DFT results

Within r2SCAN meta-GGA, In3Te2 (R-3m, rhombohedral) is found to have a width of the hyperbolic range of photon energy of 0.16 eV, a chroma C* of 3, a lightness L* of 83, a redness a* of -3, a yellowness b* of 2 and a least plasma energy over polarisations of 3.57 eV. Nd2Cu2Cd (Cmmm) was studied in r2SCAN meta-GGA, where its width of the hyperbolic range of photon energy equals 0.00 eV, its chroma C* equals 10, its lightness L* equals 78, its redness a* equals 2, its yellowness b* equals 10 and its least plasma energy over polarisations equals 3.21 eV. Within r2SCAN meta-GGA, Cu3TiTe4 (P-43m, cubic) is found to have a width of the hyperbolic range of photon energy of 0.00 eV, a chroma C* of 12, a lightness L* of 69, a redness a* of -6, a yellowness b* of 11 and a least plasma energy over polarisations of 2.30 eV. YPdZn (Pnma, orthorhombic) was studied in r2SCAN meta-GGA, where its width of the hyperbolic range of photon energy equals 0.00 eV, its chroma C* equals 7, its lightness L* equals 79, its redness a* equals 1, its yellowness b* equals 7 and its least plasma energy over polarisations equals 2.68 eV. Within r2SCAN meta-GGA, YZr3Ir2 (Fd-3m, cubic) is found to have a width of the hyperbolic range of photon energy of 0.00 eV, a chroma C* of 2, a lightness L* of 80, a redness a* of -1, a yellowness b* of -2 and a least plasma energy over polarisations of 1.99 eV. Within r2SCAN meta-GGA, Ti3Si2 (P4/mbm) is found to have a width of the hyperbolic range of photon energy of 0.00 eV, a chroma C* of 3, a lightness L* of 75, a redness a* of 2, a yellowness b* of 1 and a least plasma energy over polarisations of 2.97 eV. Within r2SCAN meta-GGA, Sc6GeSe5 (C2/m, monoclinic) is found to have a width of the hyperbolic range of photon energy of 0.00 eV, a chroma C* of 9, a lightness L* of 58, a redness a* of -8, a yellowness b* of -5 and a least plasma energy over polarisations of 3.83 eV. Pd3Ag5 (R-3m, rhombohedral) was studied in r2SCAN meta-GGA, where its width of the hyperbolic range of photon energy equals 0.00 eV, its chroma C* equals 2, its lightness L* equals 81, its redness a* equals 1, its yellowness b* equals 2 and its least plasma energy over polarisations equals 6.43 eV. Within r2SCAN meta-GGA, Ti3Re2Cd (P4/mmm, tetragonal) is found to have a width of the hyperbolic range of photon energy of 0.00 eV, a chroma C* of 5, a lightness L* of 80, a redness a* of -1, a yellowness b* of 5 and a least plasma energy over polarisations of 3.13 eV. ω-hafnium was studied in r2SCAN meta-GGA, where its width of the hyperbolic range of photon energy equals 0.00 eV, its chroma C* equals 1, its lightness L* equals 78, its redness a* equals -1, its yellowness b* equals 0.0 and its least plasma energy over polarisations equals 3.47 eV. Within r2SCAN meta-GGA, NbB3 (C2/c, monoclinic) is found to have a width of the hyperbolic range of photon energy of 0.00 eV, a chroma C* of 7, a lightness L* of 79, a redness a* of 0.00, a yellowness b* of 7 and a least plasma energy over polarisations of 4.16 eV. Mg3HfPt4 (Pmma, orthorhombic) was studied in r2SCAN meta-GGA, where its width of the hyperbolic range of photon energy equals 0.00 eV, its chroma C* equals 4, its lightness L* equals 82, its redness a* equals 0.00, its yellowness b* equals 4 and its least plasma energy over polarisations equals 4.13 eV.